Task: estimate the r²SCAN-D4//ωB97X-D3(BJ) result for the gas-phase abstraction reaction of SnCl₄ with SiH₃ to give SnCl₃ and SiH₃Cl.
Answer: reaction enthalpy at 298 K -108.4 kJ/mol